| Crystal | Symmetry | System | Theory | Remark | Result |
|---|---|---|---|---|---|
| Sn_B–H_ad complex in free-standing monolayer h-BN | - | - | r2SCAN+rVV10 | - | equilibrium charge state at midgap 0.00 e |
| heavily doped InAs (F-43m) with 3.12% substitution of As by Te ([Te] = 5.6×10²⁰ cm⁻³) | - | non-SOC calculation, ordered array of charge-neutral dopants, undoped r2SCAN+rVV10 cell parameters | TASK on r2SCAN geometries | not checked against measurements | free-electron-to-donor ratio n/ND 1 |
| amorphous InGaZnO4 of low density (5.53 g/cm³) | - | O atom (bonded to 2 In and 1 Ga; 2.85 Å from the defect) at an O vacancy holding one H (charge +1; as H on metal; the missing O was bonded to 2 In and 1 Ga; nearest metals In at 2.0 Å, In at 2.2 Å, Ga at 2.9 Å, Ga at 3.1 Å and Zn at 3.2 Å) | LAK on r2SCAN geometries | such values missed their lab check; a learned potential made the glass | C_Q(¹⁷O) 4.24 MHz |
| aqueous reaction H3PO4 + In(OH)2(OInF(OH)(H2O))(H2O) → P(O)(OH)2(OInF(OH)(H2O)) + In(OH)3(H2O) | - | pure water as a continuum only, non-dissociated solutes at 1 mol/L | LC-ωPBE-D3(BJ)/SMD//B3LYP-D4 | checked against only a few measurements | Gibbs free energy of reaction at 25 °C -8.8 kJ mol⁻¹ |
| CoCp2 adsorbed on bare Ti(0001) | - | 0.84 intact molecules per nm² | r2SCAN+rVV10 | partly dissociated, with a bond stretched by over 18%; may include a change of the slab's magnetic state; the slab's magnetism is unchecked; the slab's magnetism is probably much exaggerated | surface preparation energy (distortion to the adsorption geometry) 0.83 eV; E(adsorbate in adsorbed geometry) − E(relaxed free adsorbate) 6.66 eV; E_int between the deformed adsorbate and surface -12.60 eV; nonlocal vdW term of the adsorption energy -0.88 eV |
| α-quartz SiO2 | - | phosphorus incorporated on the silicon sublattice next to an oxygen interstitial, q = +1 | DFT (r2SCAN) | such values missed their lab check | O 1s ΔBE (initial state, defective minus perfect crystal, 2-atom average at 3.6 Å from the defect center) 0.57 eV; initial-state shift in O 1s core-electron binding energy (ΔCEBE) from its perfect-crystal value, for a single atom 3.9 Å from the defect center 0.83 eV; initial-state shift in O 1s core-electron binding energy (ΔCEBE) from its perfect-crystal value, for a single atom 4.1 Å from the defect center 0.78 eV |
| splitting of chemisorbed CH2N into adsorbed CH2 and a nitrogen adatom on Si-terminated NbSi2(10-12) | - | - | optB88-vdW//rev-vdW-DF2 | not checked against measurements; the surface itself rearranges | surface reaction energy ΔE, each adsorbate in its own cell -0.51 eV |
| reaction Rh(acac)(CO)2* + O* → Rh(CO)2* + CH3C(O)2CHC(CH3)O* on Rh(211) | - | acac: acetylacetonate | rev-vdW-DF2 | - | length of the breaking Rh-O bond in the transition state 2.76 Å; C–O distance in the transition state, forming bond 1.54 Å; magnitude of the TS imaginary frequency with the slab atoms held fixed 48 cm^-1; Bader charge on the adsorbate in the transition state (net) -1.35 e; ZPVE correction to the forward barrier height 0.02 eV |
| 4H-SiC | - | iodine incorporated on the carbon sublattice, 4H polytype, C(h) site, q = +3, no phonon-carrier scattering, defect concentration 1×10²⁰ cm⁻³, directionally averaged | HSE06 (partly with r2SCAN force constants) + T-matrix and Boltzmann transport | the same calculation in r2SCAN missed its lab check on dopants that give free carriers; the defect's scattering is probably a little low; from a small supercell, whose images affect the defect strongly | reduction in lattice thermal conductivity at room temperature 70 %; increase in thermal resistivity at room temperature 4.9 m K/kW |
| amorphous multicomponent oxide with In, Ga and Zn cations in a mole ratio of 5:1:3 | - | In atom (bonded to 5 O; 3.39 Å from the defect) at interstitial H (charge +1; as a hydroxyl; nearest metals Zn at 2.4 Å, In at 2.6 Å, Ga at 2.6 Å, In at 2.8 Å and In at 3.1 Å) | LAK on r2SCAN geometries | such values missed their lab check, which had only other elements; a learned potential made the glass; the sign means little, as η is near 1 | ¹¹⁵In NMR quadrupolar coupling parameter C_Q -164 MHz |
| the aqueous cleavage of the Si-N bond of Si(OH)3-NH2 (a cluster model of silicon nitride) by OH⁻ | - | 4 further explicit waters, etchant at 1 mol/L, associative path | ωB97M-V/SMD//B3LYP-D4 | this method missed its lab check; in ωB97M-V/SMD it lies below a neighboring minimum, so is no barrier from that side | ΔG(separated reactants → H-transfer TS3) at 25 °C -1.5 kJ mol⁻¹ |
| gas-phase dissociative electron attachment e⁻ + GaMe2(CH2SiMe3) → GaMe(CH2SiMe3) + CH3⁻ | - | - | PBE0-D3(BJ)//ωB97X-D3(BJ) | not checked against measurements | thermochemical onset at 0 K 3.21 eV |
| added Ru atom in a-TiO2 | - | EF = E_CBM − Eg/2 | HSE06 on r2SCAN geometries | not checked against measurements; a learned potential made the glass | q of the most stable charge state 3 e |
| aqueous cleavage of the Si-O bond of Si(OH)3-OH by H2O2 (keeping its O-O bond) | - | plus 3 explicit H2O, etchant conc. 1 M, proceeding associatively | PBE0-D3(BJ)/SMD//B3LYP-D4 | this method missed its lab check; in ωB97M-V/SMD it lies below a neighboring minimum, so is no barrier from that side | free energy of TS1 (Si–O formation with H transfer) relative to the isolated reactants at 25 °C 69.7 kJ mol⁻¹; Gibbs free energy change from the isolated reactants to the second transition state (hydrogen transfer) at 25 °C 67.3 kJ mol⁻¹ |
| peroxide defect formed by hole self-trapping (charge state +2) in amorphous In-Ga-Zn-O (In:Ga:Zn = 2:3:1) | - | on atoms within a few Å of an O site at the top of the valence band, originally bonded to Ga at 1.86 Å, Zn at 1.88 Å, In at 2.06 Å, Fermi level at the conduction band minimum, against the perfect film | DD-PBE0 | a learned potential made the glass; not checked against measurements, and a related check on crystals missed; one site in one model; includes a lasting rearrangement of the glass | E_f (q = +2) 4.71 eV |
| dissociative electron attachment to gas-phase RuI3 yielding RuI2⁻ + I | - | - | B2GP-PLYP-D3(BJ)//ωB97X-D3(BJ) | not checked against measurements | thermochemical onset at 0 K -1.14 eV |
| Re2Al | I4/mmm | Al on Re's site paired with one Re vacancy | DFT-PBEsol | the same calculation in r2SCAN missed its lab check on diffusion in compounds | migration barrier in the basal plane 2.39 eV; activation enthalpy of diffusion perpendicular to c, ΔHf + ΔHm, at stoichiometry and 300 °C 5.53 eV |
| clean GaAs(001) with the β2(2×4) reconstruction | - | reaction AsH3(g) → AsH2* + H* (dissociative adsorption; AsH2 goes to the Ga atom and H to the As atom) at a threefold atom at the trench's edge and the dimer atom that it bears (bare Ga and bare As), 2.55 nm² supercell | transition-state theory on ωB97M-V//r2SCAN+rVV10 | r2SCAN+rVV10 missed its lab check on barriers | log10 r (r in s⁻¹ per free site), from the gas phase at 1 Torr and 400 °C -2.7; log10 r (r in s⁻¹ per free site), from the gas phase at 1 Torr and 550 °C -1.7; log10 r (r in s⁻¹ per free site), from the gas phase at 1 Torr and 700 °C -1.0; log10 of the rate constant in s⁻¹ from the adsorbed state at 400 °C 2.6; log10 of the rate constant in s⁻¹ from the adsorbed state at 550 °C 4.4; log10 of the rate constant in s⁻¹ from the adsorbed state at 700 °C 5.6 |
| gas-phase reaction Pt(CH3)2(CO)2 + HCl → Pt(CH3)Cl(CO)2 + CH4 | - | - | transition-state theory with Eckart tunneling on r2SCAN-D4//ωB97X-D3(BJ) | the same calculation in ωB97M-V missed its lab check on rates | log₁₀ of the second-order rate constant (cm³ molecule⁻¹ s⁻¹) in the infinite-pressure limit at 100 °C -23.1; log₁₀ of the second-order rate constant (cm³ molecule⁻¹ s⁻¹) in the infinite-pressure limit at 200 °C -21.0; log₁₀ of the second-order rate constant (cm³ molecule⁻¹ s⁻¹) in the infinite-pressure limit at 300 °C -19.6; log₁₀ of the second-order rate constant (cm³ molecule⁻¹ s⁻¹) in the infinite-pressure limit at 400 °C -18.6 |
| sinoite (Si2ON2) | - | beryllium incorporated on the silicon sublattice | r2SCAN with HSE06 band edges + a polaron self-interaction correction | an unsure finite-size correction; a charge may not be stable; such peaks were too low in GaN | Eem (radiative e⁻ capture, initial charge -1) 2.94 eV |
| an isolated pair of neutral He and Cu atoms | - | lowest electronic state found, head-on collision, by centre-of-mass energy | scalar-relativistic r2SCAN | not checked against measurements | minimum internuclear distance at a collision energy of 1 eV 1.449 Å; minimum internuclear distance at a collision energy of 3 eV 1.200 Å; minimum internuclear distance at a collision energy of 10 eV 0.968 Å; minimum internuclear distance at a collision energy of 30 eV 0.761 Å; minimum internuclear distance at a collision energy of 100 eV 0.535 Å; minimum internuclear distance at a collision energy of 300 eV 0.364 Å |
| TiSi | Pnma | H migration by the interstitial mechanism, no tunneling, in the slowest direction, along [001] | PBEsol + harmonic transition-state theory on rescaled r2SCAN geometries and vibrations | not checked against measurements | log₁₀ D (D in m²/s) at 100 °C -18.1; log₁₀ D (D in m²/s) at 400 °C -12.7; log₁₀ D (D in m²/s) at 800 °C -10.2; activation energy for diffusion from the Arrhenius slope at 400 °C 0.90 eV; log₁₀ of the diffusivity prefactor in m²/s at 400 °C -5.9 |
| isolated Cu atom dissolved in borosilicate glass (B/Si = 4/15) | - | defect charge 0, energetically preferred site of each cell, arithmetic mean over cells | HSE06 on r2SCAN geometries | not checked against measurements; the glass is a bond-switching model | E_sol vs. isolated Cu atom 0.15 eV |
| gas-phase dissociation SnH2Ph → SnHPh + H | - | - | B2GP-PLYP-D3(BJ)//ωB97X-D3(BJ) | not checked against measurements | bond cleavage energy at 0 K 1.78 eV |